According to GGA-PBEsol, the neutral gallium self-interstitial in BaGaAlS<sub>4</sub> [No. 125] (simulation box of 28 atoms) (remark: doubtful: the moment doesn't fit the electron count, so bands are partly filled on this k-mesh) has a net μ<sub>spin</sub> per cell of 0.595 Bohr magnetons and a maximum local spin moment of 0.087 Bohr magnetons.